Calculated properties

According to HSE06@PBE, ε-indium sulfide (+3% biaxial strain in the (11-20) plane) has a computed bandgap of 1.15 eV. Measurements on unstrained In2S3 (β, I41/amd) find a band gap of 2.0 eV (direct). At the DFT-PBEsol level, tetragonal CdSrSbF in P4/nmm, #129 shows a computed bandgap of 0.73 eV.